First-principles data

r2SCAN+rVV10 gives the (100) facet of orthorhombic InCa<sub>11</sub>Sb<sub>9</sub> in Iba2, no. 45 (top layer 2 Ca, then Sb) an empty surface state depth below E<sub>C</sub> of 0.30 eV and an isotropic surface stress f (tensile positive) of -0.2 N/m.
r²SCAN predicts that the (100) facet of cubic V<sub>2</sub>TiO<sub>7</sub> in Pa-3, no. 205 (top layer O, then V) has a surface energy per unit area of 0.40 J m⁻².
r2SCAN+rVV10 with HSE06 band edges predicts that a F dopant on a Te site in tetragonal Al<sub>2</sub>TeSe<sub>2</sub> in I4<sub>1</sub>md, no. 109 has a ZPL position for electron capture by a center of charge +1 of 1.74 eV, a relaxation energy for electron capture in charge state +1 of 1.00 eV, an average phonon energy for electron capture in charge state +1 of 16 meV, a lower bound on the Huang–Rhys factor S for electron capture in charge state +1 of 61.2, a classical barrier height E<sub>b</sub> for radiationless electron capture at defect charge +1 of 0.14 eV and an E<sub>em</sub> (radiative e⁻ capture, initial charge +1) of 0.74 eV.
r²SCAN gives tetragonal Al<sub>4</sub>Ti<sub>2</sub>Y in I4/mmm, no. 139 a net spin moment of 0.00 μ_B/atom.
HSE gives the (010) surface of YBiO3 in Pnma (ending in half a plane of BiO over O, from the bulk band edges) an electron affinity of 1.31 eV.
r²SCAN gives the (010) surface of Gd2Si2O7 in P-1 (ending in O (out of 3 O) over O, 2 O (out of 3 O) and Si, from the bulk band edges) an ionization energy of 7.48 eV.
r2SCAN with HSE06 band edges gives a Li dopant on a Mg site in tetragonal InMg<sub>2</sub>CuS<sub>4</sub> in I-42m, no. 121 (remark: further charges may be stable) an acceptor level (0/−1) above E<sub>v</sub> of 0.60 eV and an acceptor level (0/−1) below E<sub>c</sub> of 1.80 eV.
HSE gives the (110) surface of chalcopyrite CdGeAs2 in I-42d (ending in As over CdGe, from the bulk band edges) an ionization energy of 5.10 eV.
r²SCAN predicts that the (110) facet of awaruite (Ni<sub>3</sub>Fe) (top layer FeNi, then 2 Ni and, on the other side, top layer 2 Ni, then FeNi) has an average surface energy of 2.64 J m⁻² and an average isotropic surface stress (positive = tensile) of 1.6 N/m.
HSE gives Ge hopping between interstitial positions in GaP (q = +2) a migration barrier in all three dimensions of 1.34 eV.
r2SCAN+rVV10 predicts that the (11-1) facet of monoclinic Rb<sub>3</sub>BAs<sub>2</sub> in C2/c, no. 15 (top layer Rb, then As, from the bulk band edges) has an ionization energy of 3.02 eV.
r²SCAN predicts that the (100) facet of monoclinic SnVNi<sub>2</sub> in C2/m, no. 12 (top layer V, then Ni) has a workfunction of 3.90 eV.
r2SCAN+rVV10 with HSE06 band edges predicts that an interstitial H atom in sulvanite NbCu<sub>3</sub>Te<sub>4</sub> (in the growth limit that most favours this defect) has a midgap formation energy of 1.81 eV.
HSE06 on a learned potential's paths predicts that Vac_Ca migration in barium calcium vanadium oxide BaCaV2O7 in Pnma (ion charge: 2, path: the easiest) has a diffusion barrier of 1.40 eV.
HSE gives the (-111) facet of triclinic C<sub>13</sub>H<sub>10</sub>CdFNO<sub>5</sub> in P-1, no. 2 (top layer O (out of C<sub>2</sub>O<sub>2</sub>), then CHO (out of C<sub>2</sub>H<sub>5</sub>O<sub>2</sub>F), CH<sub>4</sub>OF (out of C<sub>2</sub>H<sub>5</sub>O<sub>2</sub>F), C<sub>2</sub>O (out of C<sub>2</sub>O<sub>2</sub>) and 2 C, from the bulk band edges) an ionization energy of 7.63 eV.
r²SCAN gives the (001) facet of orthorhombic Sn<sub>2</sub>NiLa in Cmcm, no. 63 (top layer Sn2NiLa, then Sn2NiLa) an out-of-plane displacement of outer lanthanum atoms (positive away from the slab centre) of -0.12 angstrom, an out-of-plane displacement of outer nickel atoms (positive away from the slab centre) of -0.21 angstrom and an out-of-plane displacement of outer tin atoms (positive away from the slab centre) of 0.17 angstrom.
RPA+ on HSE06's orbitals predicts that O migration by the vacancy mechanism in SrTiO3 (tetragonal, charge +2) (remark: not checked against measurements) has a migration energy for a nearest-neighbour jump of 2.77 Å of 0.56 eV.
r2SCAN with HSE06 band edges predicts that an interstitial H atom in rhombohedral K<sub>3</sub>B<sub>6</sub>O<sub>10</sub>Br in R3m, no. 160 (remark: further charges may be stable) has a transition level (+1/−1) above E<sub>v</sub> of 3.30 eV and a transition level (+1/−1) below E<sub>c</sub> of 3.35 eV.
HSE predicts that an interstitial H atom in monoclinic AgCaSbTe<sub>3</sub> in P2<sub>1</sub>/m, no. 11 has a transition level (+1/−1) above E<sub>v</sub> of 0.74 eV and a transition level (+1/−1) below E<sub>c</sub> of 0.48 eV.
r2SCAN+U gives triclinic Eu<sub>2</sub>CoS<sub>2</sub>O<sub>14</sub>Te<sub>2</sub> in P-1, no. 2 a net spin moment of 0.71 μ_B/atom.
r2SCAN+rVV10 with HSE06 band edges gives a B dopant on a Si site in monoclinic GaSr<sub>2</sub>SiP in P2<sub>1</sub>/m, no. 11 (in the growth limit that most favours this defect) a midgap formation energy of 2.49 eV.
r²SCAN gives the (0001) facet of trigonal ThNaKF<sub>6</sub> in P-3, no. 147 (top layer K, then 3 F, from the bulk band edges) an ionization energy of 7.70 eV.
r2SCAN with HSE06 band edges gives interstitial Cr in C in Fd-3m a full width at half maximum of the emission band at 300 K for hole capture at charge -1 of 0.30 eV.
r²SCAN predicts that a dilute S dopant in orthorhombic In<sub>2</sub>PdSr in Cmcm, no. 63 (remark: it replaces In) has a ΔH<sub>soln</sub> (at solute saturation) of 2.40 eV and a ΔV on adding the solute of 4.6 Å³ per solute atom.
r²SCAN predicts that the (001) facet of tetragonal AlPt<sub>5</sub>P in P4/mmm, no. 123 (top layer half a plane of P, then 2 Pt) has a workfunction of 5.55 eV.
r2SCAN with HSE06 band edges predicts that a vacancy on the O sublattice in monoclinic Al<sub>4</sub>SrO<sub>7</sub> in C2/c, no. 15 (4e site at (0, 0.47, 0.25), most favorable growth conditions for the defect) (remark: further charges may be stable) has a midgap formation energy of 0.35 eV.
r²SCAN gives the (111) facet of monoclinic InBiO<sub>3</sub> in C2/c, no. 15 (top layer half a plane of O, then Bi, from the bulk band edges) an electron affinity of 2.54 eV.
r2SCAN+rVV10 predicts that the (101) facet of chalcopyrite InAgSe<sub>2</sub> in I-42d, no. 122 (top layer Ag, then Se and Ag, from the bulk band edges) has an ionization energy of 5.53 eV.
r²SCAN predicts that a neutral O vacancy in Zn2Ti3O8 in C2/m (site 4i at 0.39 0 0.27, O-rich) has an unrelaxed defect formation energy of 6.06 eV.
DD-RSH-CAM predicts that Cu vacancy in Tb3CuSiSe7 in P63 (remark: further charges may be stable; 4f levels left out) has a donor level (+1/0) above E<sub>v</sub> of 0.26 eV, a donor level (+1/0) below E<sub>c</sub> of 2.30 eV, an acceptor level (0/−1) above E<sub>v</sub> of 0.39 eV and an acceptor level (0/−1) below E<sub>c</sub> of 2.17 eV.
HSE predicts that an interstitial Ni atom in 2H-WS<sub>2</sub> (remark: further charges may be stable) has an emission FWHM at 300 K for electron capture in charge state +1 of 0.23 eV.
HSE gives Cu hopping between interstitial positions in monoclinic ZrO<sub>2</sub> in P2<sub>1</sub>/c, no. 14 (monoclinic, q = +2, unpaired electrons: 1) an energy barrier for three-dimensional migration of 2.87 eV.